Calculated properties

C6Si5Ti (No. 156), neutral antisite Si on the C sublattice (Si_C) (site 3 of 6), 48-atom supercell, referenced to the pure elements / DFT (PBEsol) / E_form: 0.77 eV
GeSi3Ti4 (No. 69), neutral antisite Ge on the Ti sublattice (Ge_Ti) (site 2 of 2), 32-atom supercell, referenced to the pure elements / DFT (PBE) / E_form: 1.46 eV
In2SeS (R3m), neutral In vacancy (next to 1 In and 3 Se), 28-atom cell, from the pure elements / optB88-vdW (remark: doubtful: it includes the strain energy of another functional's geometry) / E_form: 2.33 eV
AgGaO6Sn2 (No. 146), neutral antisite Ga on the Ag sublattice (Ga_Ag), 40-atom supercell, referenced to the pure elements / DFT (PBEsol) (remark: doubtful: it includes the strain energy of another functional's geometry) / E_form: -1.96 eV
LiCaN (Pnma), neutral Ca-on-Li antisite, 24-atom cell, from the pure elements / rSCAN (remark: doubtful: it includes the strain energy of another functional's geometry) / E_form: 1.99 eV
Cu5Zn8 (I-43m), neutral Zn vacancy (12-fold site), 26-atom cell, Zn-rich / DFT (PBE) (remark: doubtful) / E_form: 0.63 eV
B1 lead telluride, neutral native Te interstitial (Te_i), supercell size: 32 atoms, chemical potential limit: Te-rich / PET-OMat-S (machine-learned potential) / E_form: 1.88 eV
MoNbS2Se2 (No. 187), neutral Nb vacancy (V_Nb), 24-atom supercell, referenced to the pure elements / DFT-LDA (remark: doubtful: it includes the strain energy of another functional's geometry) / E_form: 6.03 eV
half-Heusler CuMgSn, neutral B interstitial (B_i), 24-atom supercell, referenced to the pure elements / r2SCAN meta-GGA / E_form: 2.96 eV
Nb2SSe7W2 (No. 156), neutral Nb vacancy (V_Nb) (site 1 of 2), 48-atom supercell, referenced to the pure elements / r2SCAN meta-GGA (remark: doubtful: it includes the strain energy of another functional's geometry) / E_form: 4.18 eV
Sr3CuFe2O6 (P4/mmm), neutral O vacancy (next to 2 Fe), 48-atom cell, from the pure elements / r2SCAN meta-GGA (remark: doubtful: it includes the strain energy of another functional's geometry) / E_form: 4.87 eV
GeSi5 (No. 44), neutral Si vacancy (V_Si) (next to 4 Si), supercell size: 30 atoms, chemical potential limit: Si-rich / PET-MAD-S 1.6 (machine-learned potential) / E_form: 4.03 eV
GaInN2 (No. 160), neutral native In interstitial (In_i), 28-atom supercell, referenced to the pure elements / SevenNet-l3i5 (machine-learned potential) / E_form: 4.91 eV
Al5AsP4 (No. 82), neutral native Al interstitial (Al_i), 40-atom supercell, referenced to the pure elements / PET-OMat-S+D3(BJ) (machine-learned potential) / E_form: 3.11 eV
Ge3Sn (No. 1), neutral Sn vacancy (V_Sn) (next to 1 Ge and 3 Sn), supercell size: 24 atoms, chemical potential limit: Sn-rich / r2SCAN meta-GGA / E_form: 1.10 eV
CHf2N (No. 166), neutral C vacancy (V_C), 28-atom supercell, referenced to the pure elements / DFT (PBE) / E_form: 2.06 eV